Zr3Al3C5 (P63/mmc): theory against experiment

Young's modulus: calculated: PBEsol 382 GPa; r²SCAN 392 GPa; LDA 399 GPa; r2SCAN+rVV10 396 GPa | expt.: 374 GPa (ceramic)